First-principles data

Within r2SCAN+rVV10, a shorted capacitor of wurtzite Al0.67Sc0.33N (0001) between Ta-ended TaN(111) electrodes (8 cation planes thick, ordered alloy with zigzag chains of the rarer cation, rock-salt TaN strained to fit the film, abrupt single-domain model, polarized from bottom to top, with one N vacancy in the outermost layer at the bottom interface, one per 55 Å², neutral cell, planes counted from the interface that the polarization points away from) (remark: not checked against measurements; the electrode is strained by up to 5.4%; an electrode reconstructed) is found to have a defect-induced band shift relative to the Fermi level in cation plane 1 of -0.02 eV, a defect-induced band shift relative to the Fermi level in cation plane 2 of 0.02 eV, a defect-induced band shift relative to the Fermi level in cation plane 3 of 0.09 eV, a defect-induced band shift relative to the Fermi level in cation plane 4 of 0.08 eV, a defect-induced band shift relative to the Fermi level in cation plane 5 of 0.06 eV and a defect-induced band shift relative to the Fermi level in cation plane 6 of 0.05 eV.